DFT results

At the r²SCAN on r²SCAN+rVV10 geometries level, a freestanding (011)-oriented ZrO2 thin film 8 cation layers thick, cut from the ferroelectric orthorhombic Pca2_1 phase (polarization along c, NH substituted for O on both surfaces, 3 per surface per 38 Å² cell) (remark: not checked against measurements; includes the effect of the field from its faces' net charge; it may have no barrier to the lower form; only metastable) shows an excess energy per surface area (mean of both faces, relative to the crystal and free NH3 and H2O at 0 K) of 2.973 J/m² and an energy relative to the bulk monoclinic (P21/c) phase and free NH3 and H2O at 0 K of 927.7 meV per cation.
At the r²SCAN on r²SCAN+rVV10 geometries level, a free-standing (001) slab of antipolar orthorhombic (Pbca) Hf0.5Zr0.5O2 with 2 cation layers (hkl relative to a 10.0 Å × 5.2 Å × 5.1 Å cell, alternating Hf and Zr cation planes, unpassivated) (remark: not checked against measurements; the film left that phase as it relaxed, and what it became depends on the search) shows an excess energy per surface area (mean of both faces, relative to the crystal) of 1.456 J/m², an energy relative to the bulk monoclinic (P21/c) phase of 1234.3 meV per cation and a magnitude of the difference between its faces' vacuum levels of 0.65 eV.